First-principles data

We ran DFT-HSE06 on YNaS2 in R-3m and found that its calculated direct gap Eg^dir is 4.15 eV.

We ran r2SCAN+rVV10 on the (100) surface of Al2Th2C3 in Pnnm and found that its surface energy per unit area is 1.78 J m-2.

We ran DFT-r2SCAN on Sc2TeO6 in P321 and found that its mean atomic volume is 11.8 Å3/atom.

When threefold-coordinated oxygen vacancy in a 4 nm HfO2 film on 3.85 nm of SiO2 is calculated with HSE06 defect levels and relaxation energies in a Poisson and trap-rate device model, the program/erase window is 4.45 V, the common logarithm of the retention lifetime in seconds is 9.96 and the log10 of the erase time in seconds is 0.393.

We ran DFT-r2SCAN on Ag4Dy3Ge4 in Immm and found that its mean atomic volume is 19.9 Å3/atom.

When Tl displaced from its lattice site in InP is calculated with VASP (LDA), the electron threshold energy for knock-on displacement is 601 keV, the Frenkel-pair formation energy EFP is 4.82 eV, the barrier height for the return path is 0.358 eV and the relaxation volume per defect pair is -9.18 Å3.

When Zn2AuRh in I4/mmm is calculated with DFT-r2SCAN, the mean atomic volume is 14.3 Å3/atom.

When SnSe:Na (N_Na = 10^19.05 cm⁻³, T_growth = 350 °C, anion share = 1) is calculated with VASP (PBEsol with hybrid band edges), the log₁₀(p/cm⁻³) is 19.05, the acceptor transition level relative to the VBM is 0.00163 eV, the log10 of the compensating charge density in cm⁻³ is 12.82 and the dopant supersaturation is -0.151 eV.